Computed values

NiCu5Zn6 in Cmmm by r²SCAN => states at the Fermi level per eV per atom of its element (Ni 3d) 0.55, states at the Fermi level per eV per atom of its element (Cu 3d) 0.073, states at the Fermi level per eV per atom of its element (Zn 3d) 0.008